r²SCAN ΔSCF on r²SCAN+rVV10 geometries gives a surface Ir atom (bonded to O and 9 Ir, and to Ge of the adsorbate; 1.1 Å below the adsorbate-free surface's top heavy atom; one of 2 alike) beside reacted GeH4 (split into GeH2 (on Ir) and 2 × H (on Ir)) on Ir(111), with a quarter layer of O in fcc hollows (2×2) (coverage 0.98 per nm²) (remark: its lab check passed, but had no case like this; other products may be lower) a core-level Ir 4f7/2 binding energy (from the Fermi level, calibrated to one measured line) of 60.80 eV, a core-level Ir 4f7/2 binding-energy shift (relative to the substrate's own line) of -0.01 eV, an initial-state part of the Ir 4f7/2 shift (relative to the substrate's own line) of -0.18 eV and a final-state (screening) part of the Ir 4f7/2 shift (relative to the substrate's own line) of 0.17 eV.